DFT results

We ran DFT (PBE) on ordered InGa₀.₅Al₀.₅O₃ (P6̄m2) (-0.5% biaxial strain in the (0001) plane) and found that its ε_zz (z normal to the (0001) plane) is 0.446 %.
We ran PBE+D3(BJ) on HfSnS₄ (P3̄m1) (+1.6% biaxial strain in the (0001) plane) and found that its ε_zz (z normal to the (0001) plane) is -0.910 %.
We ran DFT (PBEsol) on lonsdaleite (carbon) (+2% biaxial strain in the (0001) plane) and found that its ε_zz (z normal to the (0001) plane) is -0.047 %.
When ordered Na₀.₅Li₀.₅Ba₃N (P6̄m2) (+2% biaxial strain in the (0001) plane) is calculated with DFT (PBEsol), the ε_zz (z normal to the (0001) plane) is -0.157 %.
When ordered InSe₀.₇₅S₀.₂₅ (P3m1) (+1% biaxial strain in the (0001) plane) is calculated with PBE+D3(BJ), the ε_zz (z normal to the (0001) plane) is -0.686 %.
When ScSnGeSbSe₅ (P3m1) (+1% biaxial strain in the (0001) plane) is calculated with rVV10, the ε_zz (z normal to the (0001) plane) is -0.839 %.
When Sb2Te3 (R-3m) (-1% biaxial strain in the (0001) plane) is calculated with PBE+D3(BJ), the ε_zz (z normal to the (0001) plane) is 1.079 %.
We ran DFT (PBEsol) on ordered Cd₀.₂₅Hg₀.₂₅Zn₀.₅Te (R3m) (+2.25% biaxial strain in the (0001) plane) and found that its ε_zz (z normal to the (0001) plane) is -1.592 %.